| formula | space group | case | functional | remark | result |
|---|---|---|---|---|---|
| gas-phase reaction between HfI4 and GeH2 yielding the insertion product Hf(GeH2I)I3 | - | - | CCSD(T)//ωB97X-D3(BJ) | the same calculation in ωB97M-V missed its lab check on transition metals' reaction enthalpies; the bond is only partly broken in the product | ΔH_r(T = 298 K) -120.9 kJ/mol |
| monoclinic hafnia | - | Sc(Hf)–Zr(Hf) complex, charge +1, spin 1, about C1 symmetry, nucleus: O with 3 Hf at 2.04 to 2.20 Å, 4.03 Å from the atom with the most spin | DFT-HSE06 | - | site-projected net spin of p character (PAW sphere) 0.091 electrons |
| monoclinic gallium(III) oxide | - | Ti(Ga)–v(O) complex, on the Ga site with 6 O neighbours at a mean 2.00 Å and the O site with 3 Ga neighbours at a mean 1.87 Å, net spin 1 μB at charge +2 and 0 μB at charge +1, in a metastable form at charge +2 | HISS | one charge is never the lowest (negative U); the pair isn't bound at some charges; such barriers missed their lab check, and real ones can be far lower | classical barrier for electron capture at charge state +2 (configuration-coordinate diagram) 0.41 eV; Marcus-theory energy barrier to electron capture, initial charge +2 0.40 eV |
| Ni atom at the Cu/Ta2N coincidence interface with Cu(111) parallel to Ta-terminated trigonal Ta2N(0001) | - | one solute atom per 0.72 nm², matched at 13:9 surface cells, rotated by 13.9°, Ta2N strained by -1.2% and -1.2% | DFT-PBEsol | the same calculation in r2SCAN missed its lab check; an idealized interface, with no sites tried inside the Ta2N; the conductor would break within itself first | ΔW_sep per solute atom (Rice-Wang), solute on the Ta2N fracture surface, negative for embrittlement 0.13 eV |
| gaseous CoH(CO)2 | - | name: dicarbonylhydridocobalt | B2GP-PLYP-D3(BJ)//ωB97X-D3(BJ) | not checked against measurements; this method's vertical and adiabatic electronic energies are in an impossible order, so at least one is poor | VEA 0.71 eV |
| initially bare In0.5Ga0.5As(110), after adsorbing 12.3 Cl per nm² | - | 1.46 nm² cell | r2SCAN+rVV10 | a rebuilt layer, which a real surface needn't reach; the alloy is an ordered stand-in | mean Bader charge before the modification, lifted surface Ga bonded to 4 Cl of the added atoms 0.67 e; average Bader charge after modification on lifted surface Ga bonded to 4 added Cl 1.65 e |
| bare β-Si3N4(10-10) | - | Ga atom (in CH3Ga; bonded to C, and to 2 N of the surface) of reacted GaMe3 (split into CH3Ga (on N) and 2 × CH3 (on Si)), coverage 0.76 per nm² | r2SCAN ΔSCF on r2SCAN+rVV10 geometries | its lab check passed, but had no case like this; its calibration, in a metal, may not carry over; other products may be lower | E_B(Ga 2p3/2) (adsorbate-free surface E_vac = 0, calibrated to one experimental line) 1123.84 eV |
| uncovered (111) face of iridium | - | surface Ir atom (bonded to 9 Ir, and to W of the adsorbate; 0.1 Å above the adsorbate-free surface's top heavy atom) beside intact adsorbed W(NtBu)2(NMe2)2, coverage 0.63 per nm² | r2SCAN+rVV10 | - | min. Ir-Ir bond distance 2.66 Å; longest Ir–Ir bond length 2.90 Å; Ir–W bond length to the adsorbate 2.61 Å |
| hydroxylated anatase TiO2(001) slab with 4.7 terminally bound OH per nm² of surface | - | surface Ti atom (bonded to 5 O, and to C of the adsorbate; 1.5 Å below the adsorbate-free surface's top heavy atom) beside intact adsorbed 1,3-dimethylimidazol-2-ylidene, coverage 0.78 per nm² | PBEsol ΔSCF on r2SCAN+rVV10 geometries | the real surface's full reconstruction is left out; its calibration, in a metal, may not carry over; at best metastable, as a reacted form is lower; less sure for a transition metal in a compound | E_B(Ti 2p3/2) (adsorbate-free surface E_vac = 0, calibrated to one experimental line) 462.89 eV |
| splitting of adsorbed Ru(chd) into adsorbed Ru plus adsorbed chd on ruthenium (10-11) | - | chd: 1,3-cyclohexadiene | harmonic transition-state theory on RPBE//rev-vdW-DF2 | an adsorbate's ring lies on the surface, and has nearly left its metal; DFT didn't follow the whole path | log10 k_fwd (s⁻¹) at 200 °C -0.3; log10 k_fwd (s⁻¹) at 300 °C 2.0; log10 k_fwd (s⁻¹) at 400 °C 3.6 |
| trigonal HfS2 (hafnium disulphide) | P-3m1 | cleavage on the (10-10) plane, 1T polytype, cut between atomic planes 1.05 Å apart, with S outermost on both sides | r2SCAN+rVV10 | on a k-mesh that may miss the band edges | theoretical E_g (rigid opening δ = 1.05 Å) 1.35 eV; theoretical E_g (rigid opening δ = 1.4 Å) 1.35 eV; theoretical E_g (rigid opening δ = 1.9 Å) 1.33 eV; theoretical E_g (rigid opening δ = 2.6 Å) 1.34 eV; theoretical E_g (rigid opening δ = 3.6 Å) 1.36 eV |
| cubic GaP (gallium(III) phosphide) | F-43m | Si on P's site at the Ga core of the 30° Shockley partial, Burgers vector 1/6⟨112⟩, line along ⟨110⟩, glide plane (111), core structure: glide set, with its core atoms paired along the line, one defect per 15.4 Å of line | dielectric-dependent r2SCAN hybrid on r2SCAN geometries | the same calculation in r2SCAN missed its lab check in Si; includes the potential of a charged line, which depends on the cell | segregation energy to the dislocation for charge state -1, sign chosen so that positive means attraction 0.14 eV |
| decomposition of surface-bound RhCl3 to surface-bound RhCl2 and Cl on Rh(111) with 9.9 coadsorbed Si atoms per nm² | - | 1.01 nm² cell | r2SCAN+rVV10//rev-vdW-DF2 | the same calculation in rev-vdW-DF2 missed its lab check on clean surfaces' barriers; the slab's lower magnetic state isn't used | apparent activation barrier, referenced to the gas-phase reactant -6.93 eV |
| cubic BN (boron nitride) | F-43m | Zn(i) center, neutral | DFT-PBEsol | from a small supercell, whose images affect the defect strongly | distance between Zn and its 4th closest N neighbour 1.84 Å; Zn–N stretching force constant for the 4th nearest N atom 16.2 eV/Å² |
| (101) surface of α-cristobalite SiO2 with 4.9 Q³ silanols/nm² | - | gain peak (mostly the Si-H stretch of SiH2 bonded to N and O) in the infrared difference spectrum (after less before, reacting groups only, field normal to the surface, 20 cm-1 line width) of the step O-SiMe3* + SiH2(NEt2)2 → O-SiH2(NEt2)* + SiMe3(NEt2) (earlier: SiMe3(NMe2) binds at O-H and loses NMe2 as HNMe2), 1.6 nm² cell | r2SCAN+rVV10 | not checked against measurements; the product may have lower forms | ΔI_IR gained per cell (equal-height single line) 20 km/mol |
| polar orthorhombic (Pca21) ZrO2 with Mg on 3.12% of the cation sites and W on 3.12% of the cation sites | - | stress-free, one quasi-random Zr30MgWO64 cell, uniform polarization reversal with the polar and spacer layers swapping roles | DFT-PBEsol | not checked against measurements; another path to the same state is lower | polarization switching barrier 85.8 meV per formula unit |
| monoclinic InGaZnO4 (IGZO) | P2/m | N(i) center, Ga and Zn ordered in rows, charge 0, spin 1/2, about Cs symmetry, nucleus: Zn with 4 O at 1.96 to 1.99 Å, 3.22 Å from the atom with the most spin, mean of 2 alike | r2SCAN on HSE06 geometries | the isotropic part lacks core polarization | isotropic hyperfine coupling constant of ⁶⁷Zn -0.37 MHz; Zn-67 anisotropic HFCC A_dip (A∥ = A_iso + 2A_dip) 0.16 MHz |
| reaction H2O* → OH* + H* on Si-terminated IrSi(011) (axes b < a < c) precovered with 5.1 OH per nm² | - | 1.57 nm² cell | rev-vdW-DF2 | this method missed its lab check on clean surfaces' barriers; it binds differently on the clean surface | change in apparent activation energy relative to the clean surface, both measured from the gas phase 0.83 eV |
| amorphous oxide of Ga and Zn in the atomic ratio 2:1 | - | O atom (of those within 4 Å) whose 1s level changes most at interstitial H (charge -1) | LAK on r2SCAN geometries | such values missed their lab check; a learned potential made the glass; some sites include a lasting rearrangement of the glass; most sites probably have a lower form | ¹⁷O NQCC magnitude abs(C_Q), averaged over the 7 sites where it is bonded to 3 Ga 4.95 MHz; unsigned ¹⁷O QCC (C_Q), avg. of the 4 O(1 Ga, 2 Zn) sites 4.23 MHz |
| adsorbed N(CH3)2 → adsorbed CH3NCH2 + adsorbed H on η2-CuAl(001) with Al/Cu termination, lattice axes labelled so that b < c < a | - | - | optB88-vdW//rev-vdW-DF2 | the same calculation in rev-vdW-DF2 missed its lab check; the barrier may be too low, as DFT didn't follow the whole path | activation barrier relative to the adsorbed reactant 0.81 eV |
| H at an interstitial site near the interface between (11-20)-oriented 4H-SiC and its SiO2 overlayer | - | 4.3 Å into the amorphous SiO2 from interface 1, bonded to 1 O at charge +1, bonded to 1 Si at charge -1 | HISS | one site in one model; a metastable level in HSE06; its rebonding leaves an atom further out short of a bond; the H stays a proton, with its electrons on the stack's own atoms; the same calculation in HSE06 missed its lab check | E_t − E_v (0/-1), 4H-SiC 2.54 eV |
| C | Fd-3m | interstitial Cu, charge +1 | PBEsol (partly with r2SCAN force constants) + T-matrix | not checked against measurements; from a small supercell, whose images affect the defect strongly; rough, as a distortion around the defect is nearly unstable | lowest-lying phonon scattering resonance frequency, phase-shift derived, sharp or broad 1.8 THz |
| a 5-atom Ni cluster on TiN(111), with a full layer of F in the places of the next N | - | - | r2SCAN+rVV10 | an idealized termination; this method missed its lab check; reactions weren't searched for, so a lower one may exist | energy of the surface-bond-breaking configuration relative to the lowest-energy intact configuration -1.80 eV |
| initially clean GaAs(110) with 6.7 adsorbed HBr molecules per nm² | - | removal of one surface atom as GaBr(g), 1.35 nm² cell | RPBE//r2SCAN+rVV10 | not checked against measurements; a rebuilt layer, which a real surface needn't reach; an upper bound | energy cost of removal at the easiest site found, with any ligands abstracted from the surface 0.83 eV |